r2SCAN meta-GGA predicts that Si2GeC (P-4m2) (remark: doubtful: it includes the strain energy of another functional's geometry) has a formation energy referenced to the F-43m phases of SiC and SiGe of 458.1 meV atom⁻¹.

DFT (PBE) gives Si4GeC3 (P-43m) (remark: doubtful: it includes the strain energy of another functional's geometry) a formation energy referenced to the F-43m phases of SiC and SiGe of 408.9 meV atom⁻¹.

AM05 predicts that Si4Ge3C (P-43m) (remark: doubtful: it includes the strain energy of another functional's geometry) has a formation energy referenced to the F-43m phases of SiC and SiGe of 263.3 meV atom⁻¹.